DFT results

bare Pd(111), surface Pd atom (bonded to 9 Pd, and to Cl and Mo of the adsorbate; 0.1 Å above the adsorbate-free surface's top heavy atom) beside the adsorbed product of the step MoO2Cl2 → MoO2Cl* + Cl*, coverage 0.95 per nm² by r2SCAN+rVV10 (remark: the product may have lower forms) => smallest bond length d(Pd–Pd) 2.73 Å, length of the longest palladium–palladium bond 2.84 Å, distance from surface Pd to the bonded Cl atom of the adsorbate 2.60 Å, distance from surface Pd to the bonded Mo atom of the adsorbate 2.78 Å